Calculated properties

OH-terminated amorphous InGaZnO₄ (6.9 OH nm⁻²), band of the bend of OH bonded to Ga (one mode per cell) at the reacting site before the step O-H* + O-Si(SiCl3)Cl2* → (O)2Si(SiCl3)Cl* + HCl (earlier: Si2Cl6 binds at O-H and loses Cl as HCl; SiCl3 = trichlorosilyl), slab model with a cell area of 1.2 nm²
functional: r2SCAN+rVV10
remark: not checked against measurements; one small patch, and a learned potential made the glass
infrared band strength per cell for out-of-plane polarisation: 15 km/mol

alpha-quartz GeO₂ (P3₁21), manganese substitutional on germanium
functional: HSE06 hybrid DFT
remark: less sure for a partly filled d or f shell; a charge may not be stable; the host's gap may be too narrow; this method missed its lab check
(−/2−) CTL above the VBM: 5.32 eV
(−/2−) CTL below the CBM: 0.26 eV

gas-phase ligand-exchange reaction WH₂Cl₃ + SiH₄ → WH₃Cl₂ + SiH₃Cl
functional: ωB97X-D3(BJ)
remark: a structure keeps a stray imaginary mode
r(W–Cl) of the reacting bond in the first reactant: 2.26 angstrom
Mayer bond order (MBO) of the reactive W–Cl bond in the first reactant: 1.14
W Hirshfeld charge (first reactant): 0.44 e

gas-phase abstraction from the antimony complex Sb(N(CH₃)₂)3 by Cl, yielding Sb(CH₃NCH₂)(N(CH₃)₂)2 and HCl
functional: ωB97X-D3(BJ)
r(C–H) of the reacting bond in the first reactant: 1.11 angstrom
Mayer bond order (MBO) of the reactive C–H bond in the first reactant: 0.95
Sb Hirshfeld charge (first reactant): 0.45 e
first-reactant Hirshfeld net charge on the reacting C: -0.08 e

ScAl (Pm-3m), free-standing 1 nm diameter [111] nanowire, 24 atoms per repeat, as Al12Sc12
functional: RPBE on rescaled r2SCAN geometries
remark: this method missed its lab check on elements' work functions; partly reconstructed from the ideal cut
Φ: 3.40 eV

first intermediate species in the splitting of the Mo–O linkage of MoO₂(OH)–OMoO₂OH (a molecular cluster model of MoO₃) by H₃PO₄ attack in water, 2 further explicit waters, etchant at 1 mol/L, a path on which the metal first binds the new group; at this point: with the bond whole and a new group other than water on the metal
functional: ωB97M-V/SMD//B3LYP-D4
Mo(central)–O(leaving) Wiberg index: 0.59
IAO charge on the central Mo atom: 1.88 e
net atomic charge of the leaving O from IAO population analysis: -0.79 e

ZrSiO4 (I41/amd), F on O's site next to a vacancy of O, charge +3, atom: Zr with 7 O at 2.10 to 2.29 Å and 1 F at 2.22 Å, 2.2 Å from the defect
functional: HSE06 ΔSCF on r2SCAN geometries
remark: such values missed their lab check, which had only other elements
Zr 3d core-level shift relative to the perfect crystal: 0.90 eV

amorphous In-Ga-Zn oxide (In:Ga:Zn = 1:1:4), Zn atom (bonded to 4 O; 3.74 Å from the defect) at an O vacancy (charge 0; the missing O was bonded to 4 Zn; nearest metals Zn at 1.6 Å, Zn at 1.7 Å, Zn at 1.8 Å, Zn at 1.8 Å and Ga at 3.5 Å)
functional: r2SCAN meta-GGA
remark: such values missed their lab check; a learned potential made the glass
⁶⁷Zn quadrupole coupling constant (C_Q): -16.3 MHz
η (EFG): 0.88

molybdenite (MoS₂) (P6₃/mmc), nitrogen substitutional on sulfur, μ_tot(q = 0) = 1 μB, μ_tot(q = -1) = 0 μB
functional: DD-r2SCAN
remark: such values missed their lab check
reorganization energy in charge state 0, from the optimized geometry of charge state -1: 0.02 eV
mean number of phonons emitted (Huang–Rhys factor) on relaxing in charge state 0 from the charge -1 geometry: 0.70
effective phonon energy at charge 0, 0/-1 configuration coordinate: 29 meV
reorganization energy in charge state -1, from the optimized geometry of charge state 0: 0.02 eV
mean number of phonons emitted (Huang–Rhys factor) on relaxing in charge state -1 from the charge 0 geometry: 0.73
effective phonon energy at charge -1, 0/-1 configuration coordinate: 30 meV

Ta at the coincidence interface of Rh(111) with Ta-terminated WC-type TaN(0001), solute at an Rh site, 3.3 Å from the interface plane, 1.00 nm² of interface per solute atom, matching 16:13 surface unit cells, rotated 13.9°, TaN at 1.5% and 1.5% strain
functional: r2SCAN meta-GGA
remark: not checked against measurements; an idealized interface, with no sites tried inside the TaN
impurity segregation energy with respect to the substitutional position in bulk Rh (negative = attractive): 0.24 eV

monoclinic HfO₂ (P2₁/c), pair made of a lanthanum substitutional on hafnium and a niobium substitutional on hafnium, charge -1, spin 1/2, about C1 symmetry, nucleus: O with 1 Hf at 2.01 Å, 1 Nb at 2.02 Å and 1 La at 2.39 Å, 2.02 Å from the atom with the most spin
functional: r2SCAN on HSE06 geometries
¹⁷O nuclear quadrupole coupling e²Qq/h: -1.98 MHz
spin density integrated over the atom's Voronoi cell: 0.041 electrons

gas-phase dissociation Ti(NMe2)3(O2CH) → Ti(NMe2)3 + O2CH
functional: ωB97M-V//ωB97X-D3(BJ)
remark: not checked against measurements
bond cleavage energy at 0 K: 4.93 eV

gaseous RuO2Br, name: bromodioxoruthenium
functional: G0W0@ωB97X-D3(BJ)//ωB97X-D3(BJ)
remark: not checked against measurements
binding energy of occupied level 7, counted from the highest, with levels of like energy grouped: 13.5 eV
binding energy of occupied level 8, counted from the highest, with levels of like energy grouped: 14.5 eV
binding energy of occupied level 9, counted from the highest, with levels of like energy grouped: 15.4 eV
binding energy of occupied level 10, counted from the highest, with levels of like energy grouped: 15.8 eV
binding energy of occupied level 11, counted from the highest, with levels of like energy grouped: 16.3 eV
binding energy of occupied level 12, counted from the highest, with levels of like energy grouped: 16.6 eV

activated complex for fluorine diffusion into the silicon-terminated (021) face of ZrSi₂, axes c < a < b, 1.6 F atoms/nm², between its most stable site up to 2.58 Å deep and that 2.58 to 5.16 Å deep
functional: rev-vdW-DF2
remark: the saddle leads to a state with a displaced host atom
maximum atomic displacement d_max in the host: 0.79 angstrom
elastic energy of the host crystal: 1.84 eV

Al-Sb bond oxidation in an aqueous medium with H₂O₂ as the oxidizing agent (AlSb represented by an AlCl₂(H₂O)-SbH₂ cluster), with 3 extra water molecules treated explicitly, 1 mol L⁻¹ etchant, oxidation via a multistep mechanism
functional: r2SCAN-D4/SMD//B3LYP-D4
remark: this method missed its lab check; the metal has fewer neighbors than in many solids, so may react far more easily than its film; the metal may hold too few waters; ωB97M-V's barriers on metals are below measured ones
effective activation Gibbs energy at 25 °C (maximum rise above the lowest preceding minimum, reactants included): 18.0 kJ/mol
log10(k_Eyring/s⁻¹) per bond at 25 °C with 1 mol/L etchant: 9.6

reaction [Sn(C₃H₄N₂)(H₂O)₃]²⁺ + C₃H₄N₂ ⇌ [Sn(C₃H₄N₂)₂(H₂O)₃]²⁺ in aqueous solution, ligand, in any protonation state: pyrazole
functional: ωB97M-V/SMD//B3LYP-D4 with 12 explicit outer waters
remark: this method missed its lab check; the method's mean absolute error on like measurements is 2.5 log units; a structure keeps a stray imaginary mode
binding constant expressed as log10 K at 25 °C: 0.2
standard reaction Gibbs energy at 25 °C: -0.9 kJ/mol